reaction of SiHCl$_3$ with CH$_3$CH$_2$OH to form SiHCl$_2$OCH$_2$CH$_3$ and HCl in the gas phase; CCSD(T)//ωB97X-D3(BJ) (remark: the same calculation in ωB97M-V missed its lab check on activation energies; part of the path wasn't followed, so the barrier may be higher); enthalpy of activation at 298 K (singlet pathway, from separated reactants): 47.4 kJ/mol
amorphous In-Ga oxide (In:Ga = 1:5), Ga atom (bonded to 4 O at 1.77 to 1.87 Å), defect-free, quenched sample 6; LAK on r²SCAN geometries (remark: such values missed their lab check; a learned potential made the glass); ⁷¹Ga NMR quadrupolar coupling parameter C_Q: -14.8 MHz
reaction Ir(EtCp)(CO)2* → Ir(CO)2* + (EtCp)* on Ir(111) precovered with 7.4 O per nm², 1.61 nm² of surface per periodic cell; harmonic transition-state theory on rev-vdW-DF2 (remark: this method missed its lab check on clean surfaces' barriers; may be too fast, as any rise to the separated fragments isn't counted); log10(k$_f$/s⁻¹) at 200 °C: 9.1; log10(k$_f$/s⁻¹) at 300 °C: 9.9; log10(k$_f$/s⁻¹) at 400 °C: 10.4; log10 of the probability of reaction per impinging gas molecule at 300 °C, provided the layer does not block it: 0.0
InN (P63mc) with O on 6.25% of the N sites (2.0×10²¹ cm⁻³), periodic array of neutral dopants, at the undoped r2SCAN lattice, site symmetry 3m; r2SCAN (remark: not checked against measurements); mean NN distance d$_{NN}$ of O: 2.221 Å; shortest bond length around O: 2.217 Å; length of the longest bond between oxygen and its nearest neighbours: 2.234 Å; O displacement from the substitutional site: 0.02 Å; mean NN distance d$_{NN}$ of the replaced atom (undoped host): 2.163 Å
Co(tmeda)Cl2 adsorbed on Si-terminated CoSi2(111) precovered with 8.1 H per nm², 1.49 nm² cell, tmeda: tetramethylethylenediamine; rev-vdW-DF2 (remark: an adsorbed state may be short-lived; it may split as it lands; the layer has a lower arrangement that the search missed); nearest-neighbour distance from adsorbate Co to surface Co: 2.33 Å; shortest interfacial Co–Si bond, adsorbate Co to surface Si: 2.38 Å; shortest interfacial N–Si bond, adsorbate N to surface Si: 2.28 Å; shortest interfacial Cl–Si bond, adsorbate Cl to surface Si: 2.27 Å; longest C–N bond in the adsorbed species: 1.49 Å; intra-adsorbate C–C bond length: 1.53 Å
alpha-aluminum(III) oxide, Tc$_{Al}$, overall spin moment 1 μB when the defect charge is -1, 0 μB when it is -2; DD-r²SCAN; configuration-coordinate difference ΔQ between the q = -1 and q = -2 equilibrium geometries: 1.52 amu^½ Å; maximum displacement of any atom between the q = -1 and q = -2 geometries: 0.10 Å
bare GaN (10$\bar{1}$0) substrate, F atom (bonded to W; F-W 1.95 Å; one of 2 alike) of intact adsorbed WF6, areal coverage of 1.01 per square nanometer; PBEsol ΔSCF on r²SCAN+rVV10 geometries (remark: not checked against measurements; partly dissociated, with a bond stretched by over 18%; less sure, as electrons probably drifted into a level that the hole pulls down); ΔBE(F 1s) vs. F bonded to W in WF$_6$(g): -3.57 eV
a-GaZnO (Ga:Zn = 2:1), O atom (bonded to 2 Ga and 2 Zn; to 1 Ga and 2 Zn without the defect; 3.29 Å from the defect) at an O vacancy holding one H (charge -1; as H on metal; the missing O was bonded to 3 Ga; nearest metals Ga at 1.2 Å, Ga at 1.8 Å, Ga at 2.8 Å, Ga at 2.9 Å and Zn at 3.5 Å); HSE06 on r²SCAN geometries (remark: such values missed their lab check; a learned potential made the glass; metals trap two of the electrons; the sign means little, as η is near 1); oxygen-17 quadrupolar coupling C_Q: 1.92 MHz
Bi_Ru substitutional defect in amorphous Ru$_{70}$Ta$_{30}$, site average; RPBE on r²SCAN geometries (remark: not checked against measurements; a learned potential made the glass; only 1 site gave a value; sites were chosen for an easy hop of the host's atom); binding energy to a neighboring Ru vacancy (positive = attractive): 0.76 eV; hopping barrier to a neighbouring vacant Ru site: 0.30 eV
interstitial Si near the interface of Si4O5N2 on Si(001), d = 1.6 Å into Si from interface 1, 5-fold Si coordination for q = +2, 4-fold for q = -1; HSE06 (remark: one site in one model; the defect moves or rebonds away from this site); net spin magnetic moment in charge state +1: 1 μB; nearest-neighbour distance of the Si atom (Si–Si), q = +1: 2.382 Å; IAO atomic charge of Si for the defect in charge state +1: 0.05 e; largest atomic Hirshfeld spin population, on Si, charge state +1: 0.38 μB
β-Si3N4(0001) with 6.0 NH2 and 6.0 NH per nm², band of the symmetric N-H stretch of weakly hydrogen-bonded NH2 bonded to Hf and Si (2 modes per cell) at the reacting site after the step N-HfCl3* + N2H4 → N-HfCl2(NHNH2)* + HCl (earlier: HfCl4 binds at N-H and loses Cl as HCl), 1.5 nm² cell; r²SCAN+rVV10 (remark: such values missed their lab check in r2SCAN+rVV10; the product may have lower forms; rough for a hydrogen-bonded group); anharmonicity-corrected wavenumber (Morse model): 3278 1/cm
reaction Ti(CH3NCH2)(N(CH3)2)2(Cp)* → Ti(N(CH3)2)2(Cp)* + CH3NCH2* on Si/Ti-terminated C54-TiSi2(131) (axes a < b < c); harmonic transition-state theory on r²SCAN+rVV10//rev-vdW-DF2 (remark: the same calculation in rev-vdW-DF2 missed its lab check on barriers; a bond is so stretched that an adsorbate may be little more than its pieces; the barrier may be too low, as DFT didn't follow the whole path; an earlier saddle may be higher); log10(k$_f$/s⁻¹) at 200 °C: 8.7; log10(k$_f$/s⁻¹) at 300 °C: 9.4; log10(k$_f$/s⁻¹) at 400 °C: 9.8
WCl on Si-terminated tetragonal WSi$_2$(112) with 12.1 preadsorbed Si atoms/nm², 1.24 nm² of surface per periodic cell; optB88-vdW//rev-vdW-DF2 (remark: the same calculation in rev-vdW-DF2 missed its lab check on clean surfaces); formation energy referenced to solid W and gas-phase HCl and H$_2$: -0.82 eV; change in adsorption energy relative to the clean surface (positive = weaker binding): 0.29 eV
Nb3Al (Pm-3n), free-standing 0.49 nm thick (111) film, 7 atomic layers, both faces Al-terminated, 300 K, current along [10-1]; RPBE on rescaled r²SCAN geometries (remark: not checked against measurements; very sensitive to the Fermi level); ballistic conductance per unit width for a Fermi level shift of -0.2 eV: 3.65 G₀/nm; ballistic conductance per unit width for a Fermi level shift of -0.1 eV: 4.17 G₀/nm; ballistic conductance per unit width for a Fermi level shift of +0.1 eV: 2.18 G₀/nm; ballistic conductance per unit width for a Fermi level shift of +0.2 eV: 2.65 G₀/nm
gas-phase dissociative electron attachment e⁻ + Hf(NMe2)3(OSiH3) → Hf(NMe2)3 + SiH3O⁻; ωB97M-V//ωB97X-D3(BJ) (remark: not checked against measurements); thermodynamic threshold energy at 0 K: 3.05 eV
clean Cu(111) surface, O atom (bonded to P, and to Cu of the surface) of intact adsorbed POCl3, areal coverage of 1.14 per square nanometer; r²SCAN+rVV10 (remark: at best metastable, as a reacted form is lower); O–P bond length: 1.47 Å; O–Cu(surf) bond length: 2.20 Å; perpendicular height above the outermost heavy atom of the adsorbate-free substrate: 2.3 Å
a-InZnO (In:Zn = 1:3), O atom (bonded to 2 In and 3 Zn; to 2 In and 2 Zn without the defect; 3.81 Å from the defect) at an O vacancy with one H 2.1 Å away (charge -1; as H on metal; the missing O was bonded to 2 In and 2 Zn; the metals nearest to the vacant site are Zn at 1.7 Å, In at 2.0 Å, Zn at 2.3 Å, In at 2.6 Å and Zn at 2.6 Å); HSE06 on r²SCAN geometries (remark: such values missed their lab check; a learned potential made the glass; it may ionize in a larger cell; metals trap two of the electrons, and in HSE06 such forms are almost never as stable as charge +1); oxygen-17 quadrupolar coupling C_Q: -1.98 MHz
HfSiO4 (I41/amd), Bi on Hf's site, net spin 0 μB at charge +1 and 1 μB at charge 0; HSE06 (remark: such energies were too low in their lab check); vertical PL energy, conduction band electron captured by the defect at q = +1: 4.26 eV; optical ionization energy (vertical) for electron detrapping from charge 0: 6.37 eV; vertical PL energy, valence band hole captured by the defect at q = 0: 0.88 eV; vertical excitation energy from the VBM to the defect level, initial charge state +1: 2.98 eV
ZnTe (F-43m), interstitial H, net spin 1 μB at charge 0 and 0 μB at charge -1; r2SCAN (remark: one charge is never the lowest (negative U); this method missed its lab check); trap level E$_t$ − E$_v$ (0/1-): 0.42 eV; trap depth E$_c$ − E$_t$ (0/1-): 1.38 eV
Si dangling bond backed by two O and one Si near the SiO$_2$/Si(110) interface, 1.4 Å into the amorphous SiO2 from interface 1, total charge 0, reaction: among the atoms of Si• + H2S, a step that breaks S-H and forms Si-H; LC-ωPBE + transition-state theory with a kT/h prefactor (remark: one path at one site in one model; a more direct path may be much lower; the products have a lower arrangement; not checked against measurements); log10 of the ZPE-corrected reverse rate constant in s⁻¹ at 125 °C: 6.8; log10 of the ZPE-corrected reverse rate constant in s⁻¹ at 400 °C: 9.5
otherwise clean Si$_{0.5}$Ge$_{0.5}$(001)-(2×1) coherently strained to Si (−2.0% strain), reaction PH* → P* + H* (decomposition of an adsorbed fragment; the group's H moves to a surface Si atom that is two bonds from its site) bridging the two atoms of one dimer (Si and Si), cell cross-section 2.36 nm² parallel to the surface; rev-vdW-DF2//r²SCAN+rVV10 (remark: not checked against measurements; one random arrangement of the alloy); reaction energy: 0.09 eV
baddeleyite-type hafnium(IV) oxide, Ta$_{Hf}$-H$_{i}$ pair, charge -1, spin 1/2, about C1 symmetry, nucleus: O with 2 Hf at 2.02 to 2.12 Å and 1 Ta at 2.07 Å, 2.07 Å from the atom with the most spin; DD-PBE0 on HSE06 geometries; ¹⁷O isotropic hyperfine coupling constant: 4.87 MHz; axial component of the ¹⁷O hyperfine tensor, (A∥ − A$_{iso}$)/2: -3.23 MHz; ¹⁷O quadrupole coupling constant: -1.31 MHz; net unpaired spin inside the atomic Voronoi polyhedron: 0.041 electrons
a-InZnO (In:Zn = 1:1), In atom (bonded to 5 O; 3.01 Å from the defect) at interstitial H (charge -1; as H on metal; nearest metals In at 1.9 Å, Zn at 2.0 Å, In at 2.2 Å, In at 3.0 Å and In at 3.4 Å); r2SCAN (remark: such values missed their lab check, which had only other elements; a learned potential made the glass; usually not the lowest form at this charge; includes a lasting rearrangement of the glass; the sign means little, as η is near 1); ¹¹⁵In quadrupolar coupling constant C_Q: -111 MHz; electric field gradient asymmetry parameter: 0.99
a-InZnO (In:Zn = 1:2), O atom (bonded to 3 Zn; 2.53 Å from the defect) at an O vacancy holding one H (charge -1; as H on metal; the missing O was bonded to 3 Zn; nearest metals Zn at 1.7 Å, Zn at 1.7 Å, Zn at 2.8 Å, Zn at 3.1 Å and In at 3.1 Å); HSE06 on r²SCAN geometries (remark: such values missed their lab check; a learned potential made the glass; it may ionize in a larger cell; metals trap two of the electrons, and in HSE06 such forms are almost never as stable as charge +1; includes a lasting rearrangement of the glass); oxygen-17 quadrupolar coupling C_Q: 5.47 MHz
amorphous In-Ga-Zn oxide (In:Ga:Zn = 2:1:2), O atom (of a hydroxyl; neighbours Zn at 1.93 Å (which has 4 O), Zn at 1.96 Å (4 O); H at 0.985 Å; 0.99 Å from the defect) at interstitial H (charge -1; as a hydroxyl; nearest metals Zn at 2.4 Å, In at 2.5 Å, Zn at 2.6 Å, Zn at 3.0 Å and In at 3.0 Å); LAK on r²SCAN geometries (remark: such values missed their lab check; a learned potential made the glass; it may ionize in a larger cell; metals trap two of the electrons, and in HSE06 such forms are almost never as stable as charge +1; includes a lasting rearrangement of the glass; the sign means little, as η is near 1); oxygen-17 quadrupolar coupling C_Q: -6.06 MHz; electric field gradient asymmetry parameter: 0.90
interstitial O at the Σ3 (112)[1-10] symmetric tilt grain boundary in rock-salt TiN, most stable interstitial site, one solute atom per 0.88 nm²; r2SCAN (remark: not checked against measurements); E$_{seg}$ relative to a bulk TiN interstitial site (negative = bound): -5.61 eV
polar Pca2₁ phase of ZrO$_2$ with 3.12 cat.% Ba and 6.25 cat.% Nb, 0 GPa, one Zr$_{29}$Nb$_2$BaO$_{64}$ quasirandom supercell, spatially uniform +P to −P switching, cross-plane oxygen motion through Pbcm; HSE06 on r²SCAN+rVV10 geometries; computed electronic band gap (at the transition state): 4.56 eV
reaction Ru(cymene)(tmm)* → Ru(cyclo[C(C(CH3)2)CHCHC(CH3)CHCH])(tmm)* + H* on Ru(0001) precovered with 1.9 tmm per nm², 1.59 nm² cell, cymene: p-cymene, tmm: trimethylenemethane; r²SCAN+rVV10//rev-vdW-DF2 (remark: the same calculation in rev-vdW-DF2 missed its lab check on clean surfaces' barriers; the barrier may be too high, as the path starts above the reactants' lowest state; any barrier to entering the layer is left out); apparent activation barrier, referenced to the gas-phase reactant: -0.48 eV
rhombohedral lanthanum aluminium oxide, Ge$_{Al}$; HSE06 (remark: r2SCAN misplaces the host's 4f levels; a lower state may be missing; a charge may not be stable; the host's gap may be too narrow; this method missed its lab check); trap level E$_t$ − E$_v$ (1+/1-): 5.42 eV; trap depth E$_c$ − E$_t$ (1+/1-): 0.05 eV
hydrogen interstitial (H_i) in a-In-Si-Zn-O with In:Si:Zn = 3:1:2; HSE06 (remark: a learned potential made the glass; probably too shallow; leaves out levels buried in the valence band); scatter (standard deviation) over sites of the occupied Kohn-Sham level of H, q = -1: 0.34 eV
a-InGaZnO (In:Ga:Zn = 2:3:1), O atom (neighbours Ga at 1.93 Å (which has 5 O), In at 2.05 Å (5 O), In at 2.15 Å (5 O); 2.51 Å from the defect) at an O vacancy with one H 2.5 Å away (charge -1; as H on metal; the missing O was bonded to 2 In, 1 Ga and 1 Zn; the metals nearest to the vacant site are In at 1.6 Å, Ga at 1.7 Å, Zn at 2.3 Å, In at 2.6 Å and In at 3.5 Å); r²SCAN ΔSCF (remark: not checked against measurements; a learned potential made the glass; metals trap two of the electrons, and in HSE06 such forms are almost never as stable as charge +1; without the cell's charged background, about 0.2 eV higher per unit of positive charge); O 1s BE shift vs. mean O BE of the defect-free film: -0.87 eV
Ge(100)-(2×1), with one H on each dimer atom, after replacing 4.7 H per nm² by Br, reaction H(surface) + HBr(g) → Br(surface) + H2(g), 1.28 nm² cell; RPBE//r²SCAN+rVV10 (remark: r2SCAN+rVV10 missed its lab check on metals); ΔE$_r$ averaged over coverage from 0 to this value: -0.61 eV; mean reaction energy between 3.1 nm⁻² and this coverage: -0.49 eV